Calculated properties

the reaction CH2CC(O)CCHCHC* + O* → CHCC(O)CCHCHC* + OH* on Ir(111); r2SCAN+rVV10//rev-vdW-DF2 (remark: the same calculation in rev-vdW-DF2 missed its lab check; close to its periodic image, so may depend on the cell's size; a much lower path may exist); activation barrier from the separately adsorbed reactants 1.46 eV
elementary step RhCl(PF3)2* + Al* → Rh(PF3)2* + AlCl* on Rh(111); optB88-vdW//rev-vdW-DF2 (remark: the same calculation in rev-vdW-DF2 missed its lab check); activation barrier from the separately adsorbed reactants 0.00 eV
elementary step CH3CHC(O)CHCCHC* + O* → CH2CHC(O)CHCCHC* + OH* on Ru(0001); RPBE//rev-vdW-DF2; activation barrier from the separately adsorbed reactants 1.45 eV
elementary step Al(CH3)3* + TiF4* → Al(CH3)3F* + TiF3* on the Al-terminated (110) surface of γ-TiAl; RPBE//rev-vdW-DF2 (remark: a much lower path may exist; only an estimate, as no saddle converged; further bonds break past the saddle); activation barrier from the separately adsorbed reactants 1.90 eV
reaction TiBr4* + SiH3* → TiBr3* + SiH3Br* on the Si-terminated C54-TiSi2(111) surface; optB88-vdW//rev-vdW-DF2 (remark: the same calculation in rev-vdW-DF2 missed its lab check); activation barrier from the separately adsorbed reactants 0.49 eV
reaction Ti(N(CH3)2)2Cl* + AlH(CH3)2Cl* → Ti(N(CH3)2)2(CH3)Cl* + AlH(CH3)Cl* on Al-terminated Al3Ti(110); RPBE//rev-vdW-DF2; activation barrier from the separately adsorbed reactants 1.18 eV
WO2Cl2* + BH2* → WO2Cl* + BH2Cl* on W(110); RPBE//rev-vdW-DF2 (remark: a pose with a barely broken bond is lower; an earlier saddle may be higher); activation barrier from the separately adsorbed reactants 0.51 eV
the reaction CH3CH2C(O)CHCHCCH* + O* → CH3CHC(O)CHCHCCH* + OH* on Mo(110); optB88-vdW//rev-vdW-DF2 (remark: the same calculation in rev-vdW-DF2 missed its lab check; the barrier may be too low, as DFT didn't follow the whole path); activation barrier from the separately adsorbed reactants 1.63 eV